| compound | space group | system | method | conduction band minimum below the vacuum level [eV] |
|---|---|---|---|---|
| SnGeSb4Te8 | C2/m | isolated sheet, 1 monolayer | HSE06@PBE | 4.0 |
| Ca2CdAs2 | Cmc2_1 | (110) surface, 12.4 Å thick layer | HSEsol | 2.4 |